Relaxed structures from a DFT study of SiBr3N(CH3)2 adsorbed on Si-terminated HfSi(210) (axes b < c < a)

They can include metastable forms and reference structures, such as a clean host or a free molecule. Learned potentials proposed many of the starting structures, and made any amorphous part.

A slab (Br3C2H6Hf24NSi25), relaxed in rev-vdW-DF2 with the first 20 atoms held:
61
Lattice="11.48 0 0 -4.7718 9.3161 0 0 0 25" pbc="T T F"
Si 0.788 1.233 6
Si 4.815 4.577 6
Si -1.598 5.891 6
Si 2.429 9.235 6
Hf 9.566 1.217 6.156
Hf 3.223 2.393 6.156
Hf 7.18 5.875 6.156
Hf 0.837 7.051 6.156
Hf 6.514 2.595 6.669
Hf 0.172 3.771 6.669
Hf 4.129 7.253 6.669
Hf -2.214 8.428 6.669
Si 4.923 0.411 6.825
Si 8.95 3.754 6.825
Si 2.537 5.069 6.825
Si 6.564 8.412 6.825
Si 2.329 3.303 8.543
Si 7.395 4.618 8.543
Si -0.057 7.961 8.543
Si 5.009 9.276 8.543
Hf 0.739 1.107 8.767
Hf 4.684 4.614 8.751
Hf -1.647 5.766 8.757
Hf 2.298 9.273 8.753
Hf 4.027 1.339 9.242
Hf 1.638 5.997 9.224
Hf 9.179 2.488 9.25
Hf 6.793 7.144 9.254
Si 4.064 7.186 9.347
Si 6.449 2.528 9.352
Si 0.076 3.756 9.367
Si -2.303 8.414 9.358
Hf 2.24 3.329 11.174
Hf 7.365 4.527 11.186
Hf -0.147 7.991 11.218
Hf 4.984 9.183 11.187
Si -2.537 6.727 11.341
Si 2.567 7.977 11.343
Si -0.151 2.073 11.357
Si 4.949 3.328 11.357
Hf 1.585 0.086 11.629
Hf 6.731 1.241 11.617
Hf 4.361 5.904 11.61
Hf -0.793 4.742 11.696
Si 9.021 2.518 12.047
Si 1.628 5.834 11.999
Si 3.977 1.213 12.052
Si 6.655 7.202 12.073
H 3.704 6.316 14.381
H 2.921 3.981 14.513
Br -1.123 4.669 14.524
Br -0.063 8.177 14.602
H 2.733 7.611 15.117
C 3.054 6.571 15.246
N 1.918 5.663 15.289
H 1.429 3.602 15.413
C 2.308 4.258 15.393
Si 0.314 6.165 15.506
H 3.666 6.488 16.162
H 2.902 4.082 16.306
Br -0.348 6.205 17.643

A slab (Br3C2H6Hf24NSi25), relaxed in rev-vdW-DF2 with the first 20 atoms held:
61
Lattice="11.48 0 0 -4.7718 9.3161 0 0 0 25" pbc="T T F"
Si 0.788 1.233 6
Si 4.815 4.577 6
Si -1.598 5.891 6
Si 2.429 9.235 6
Hf 9.566 1.217 6.156
Hf 3.223 2.393 6.156
Hf 7.18 5.875 6.156
Hf 0.837 7.051 6.156
Hf 6.514 2.595 6.669
Hf 0.172 3.771 6.669
Hf 4.129 7.253 6.669
Hf -2.214 8.428 6.669
Si 4.923 0.411 6.825
Si 8.95 3.754 6.825
Si 2.537 5.069 6.825
Si 6.564 8.412 6.825
Si 2.329 3.303 8.543
Si 7.395 4.618 8.543
Si -0.057 7.961 8.543
Si 5.009 9.276 8.543
Hf 0.739 1.109 8.757
Hf 4.684 4.616 8.753
Hf -1.647 5.765 8.767
Hf 2.298 9.273 8.751
Hf 4.024 1.339 9.224
Hf 1.641 5.997 9.242
Si 6.449 2.529 9.347
Hf 9.18 2.486 9.254
Hf 6.793 7.147 9.251
Si 0.083 3.756 9.358
Si 4.063 7.186 9.352
Si -2.31 8.415 9.367
Hf 2.238 3.334 11.221
Hf 7.37 4.526 11.187
Hf -0.145 7.989 11.174
Hf 4.98 9.185 11.186
Si -0.151 2.069 11.341
Si 4.952 3.321 11.344
Si -2.537 6.732 11.355
Si 2.563 7.988 11.356
Hf 6.747 1.247 11.609
Hf -0.802 4.745 11.628
Hf 4.346 5.9 11.617
Hf 1.594 0.084 11.697
Si 4.015 1.178 12.001
Si 1.59 5.875 12.049
Si 6.636 7.177 12.048
Si 9.041 2.544 12.073
H 6.072 1.78 14.385
Br -3.483 9.315 14.527
Br 2.257 3.533 14.571
H 0.585 8.737 14.552
H 5.056 3.057 15.092
C 5.409 2.029 15.242
N 4.302 1.086 15.295
C -0.036 9.013 15.426
Si 2.683 1.542 15.5
H -0.896 8.331 15.458
H 6.017 1.983 16.163
H 0.562 8.873 16.343
Br 2.01 1.584 17.634

A slab (Br3C2H6Hf24NSi25), relaxed in rev-vdW-DF2 with the first 20 atoms held:
61
Lattice="11.48 0 0 -4.7718 9.3161 0 0 0 25" pbc="T T F"
Si 0.788 1.233 6
Si 4.815 4.577 6
Si -1.598 5.891 6
Si 2.429 9.235 6
Hf 9.566 1.217 6.156
Hf 3.223 2.393 6.156
Hf 7.18 5.875 6.156
Hf 0.837 7.051 6.156
Hf 6.514 2.595 6.669
Hf 0.172 3.771 6.669
Hf 4.129 7.253 6.669
Hf -2.214 8.428 6.669
Si 4.923 0.411 6.825
Si 8.95 3.754 6.825
Si 2.537 5.069 6.825
Si 6.564 8.412 6.825
Si 2.329 3.303 8.543
Si 7.395 4.618 8.543
Si -0.057 7.961 8.543
Si 5.009 9.276 8.543
Hf 0.737 1.11 8.757
Hf 4.687 4.621 8.752
Hf -1.647 5.769 8.76
Hf 2.301 9.27 8.762
Hf 4.027 1.339 9.225
Hf 9.175 2.482 9.242
Hf 1.648 6.003 9.25
Hf 6.791 7.143 9.245
Si 0.076 3.761 9.344
Si -2.31 8.418 9.345
Si 6.452 2.527 9.374
Si 4.066 7.189 9.386
Hf 2.228 3.335 11.171
Hf 7.37 4.541 11.19
Hf -0.146 8.006 11.182
Hf 4.977 9.198 11.193
Si -0.149 2.082 11.349
Si 4.938 3.318 11.28
Si -2.532 6.74 11.356
Si 2.564 7.996 11.386
Hf 1.583 0.092 11.613
Hf -0.79 4.752 11.616
Hf 6.733 1.273 11.697
Hf 4.367 5.881 11.703
Si 3.958 1.203 12.019
Si 9.055 2.559 12.029
Si 6.656 7.222 12.034
Si 1.597 5.858 12.071
Br 4.331 4.904 14.54
Br 6.363 1.723 14.698
H -1.832 4.636 14.714
H -3.138 6.662 14.697
H 8.898 3.07 15.089
N 7.588 4.741 15.097
H 6.621 6.633 15.132
C 8.897 4.135 15.35
Si 6.165 3.867 15.411
C 7.597 6.186 15.356
H 9.198 4.256 16.407
H 7.862 6.399 16.408
Br 5.689 3.655 17.591

A slab (Br3C2H6Hf24NSi25), relaxed in rev-vdW-DF2 with the first 20 atoms held:
61
Lattice="11.48 0 0 -4.7718 9.3161 0 0 0 25" pbc="T T F"
Si 0.788 1.233 6
Si 4.815 4.577 6
Si -1.598 5.891 6
Si 2.429 9.235 6
Hf 9.566 1.217 6.156
Hf 3.223 2.393 6.156
Hf 7.18 5.875 6.156
Hf 0.837 7.051 6.156
Hf 6.514 2.595 6.669
Hf 0.172 3.771 6.669
Hf 4.129 7.253 6.669
Hf -2.214 8.428 6.669
Si 4.923 0.411 6.825
Si 8.95 3.754 6.825
Si 2.537 5.069 6.825
Si 6.564 8.412 6.825
Si 2.329 3.303 8.543
Si 7.395 4.618 8.543
Si -0.057 7.961 8.543
Si 5.009 9.276 8.543
Hf 0.74 1.107 8.761
Hf 4.686 4.612 8.755
Hf -1.648 5.764 8.762
Hf 2.3 9.272 8.751
Hf 4.032 1.337 9.248
Hf 9.18 2.484 9.224
Hf 1.635 5.994 9.243
Hf 6.795 7.142 9.243
Si 4.062 7.183 9.348
Si -2.306 8.414 9.35
Si 6.451 2.532 9.36
Si 0.077 3.758 9.371
Hf 2.243 3.327 11.185
Hf 7.363 4.522 11.235
Hf -0.146 7.988 11.185
Hf 4.975 9.191 11.169
Si -0.142 2.068 11.341
Si 2.563 7.976 11.349
Si 4.947 3.316 11.36
Si -2.534 6.725 11.356
Hf 1.595 0.084 11.624
Hf 6.738 1.228 11.62
Hf 4.353 5.902 11.613
Hf -0.791 4.733 11.71
Si 9.042 2.505 11.976
Si 6.638 7.236 12.029
Si 3.989 1.185 12.074
Si 1.624 5.846 12.057
H 7.575 0.638 14.014
Br 7.123 4.798 14.446
H 9.972 0.484 14.516
Br -0.719 4.562 14.588
H 6.615 2.041 14.651
C 7.423 1.331 14.879
N 8.672 2.016 15.165
C 9.796 1.114 15.409
Si 8.803 3.686 15.426
H -0.763 1.679 15.607
H 7.102 0.702 15.729
H 9.592 0.458 16.272
Br 8.921 4.231 17.593

A slab (Br3C2H6Hf24NSi25), relaxed in rev-vdW-DF2 with the first 20 atoms held:
61
Lattice="11.48 0 0 -4.7718 9.3161 0 0 0 25" pbc="T T F"
Si 0.788 1.233 6
Si 4.815 4.577 6
Si -1.598 5.891 6
Si 2.429 9.235 6
Hf 9.566 1.217 6.156
Hf 3.223 2.393 6.156
Hf 7.18 5.875 6.156
Hf 0.837 7.051 6.156
Hf 6.514 2.595 6.669
Hf 0.172 3.771 6.669
Hf 4.129 7.253 6.669
Hf -2.214 8.428 6.669
Si 4.923 0.411 6.825
Si 8.95 3.754 6.825
Si 2.537 5.069 6.825
Si 6.564 8.412 6.825
Si 2.329 3.303 8.543
Si 7.395 4.618 8.543
Si -0.057 7.961 8.543
Si 5.009 9.276 8.543
Hf 2.301 9.271 8.749
Hf 0.742 1.106 8.76
Hf 4.685 4.613 8.751
Hf -1.647 5.768 8.77
Hf 4.023 1.34 9.219
Hf 1.641 5.997 9.24
Hf 6.793 7.144 9.237
Si 6.452 2.526 9.346
Hf 9.184 2.486 9.253
Si 4.063 7.183 9.348
Si 0.087 3.756 9.356
Si -2.315 8.424 9.396
Hf 2.243 3.326 11.234
Hf 7.377 4.523 11.183
Hf -0.139 7.982 11.174
Hf 4.984 9.179 11.177
Si -0.145 2.056 11.322
Si 4.962 3.321 11.346
Si -2.532 6.734 11.353
Si 2.568 7.987 11.351
Hf 6.76 1.246 11.606
Hf -0.798 4.744 11.623
Hf 4.346 5.895 11.61
Hf 1.606 0.084 11.808
Si 4.033 1.171 11.976
Si 1.591 5.881 12.044
Si 6.637 7.168 12.012
Si 9.053 2.543 12.073
H 6.1 8.982 14.168
Br 2.091 3.427 14.304
N 1.438 0.153 14.397
H -0.307 1.405 14.418
H -3.658 7.379 14.492
H -1.94 7.852 14.575
C -0.007 0.395 14.729
C -2.952 8.112 14.91
Si 2.429 1.399 15.22
Br 4.566 0.834 15.424
H 11.289 0.267 15.808
H -3.005 8.074 16.013
Br 1.728 1.603 17.346
